Simulation summary

| Crystal | Space group | Case | Functional | Theoretical band gap [eV] |
|---|---|---|---|---|
| Li2MgBi | P4/mmm, #123 | - | r2SCAN meta-GGA | 0.00 |
| HfZrS4 | C2/m, #12 | atomically thin sheet, thickness of 2 layers | GLLB-SC | 2.15 |
| SrSnO2 | P21/m | (010) surface, 4.4 Å film | GLLB-SC | 4.57 |
| RbInBr4 | P21/c, #14 | - | HSE06@PBE | 2.93 |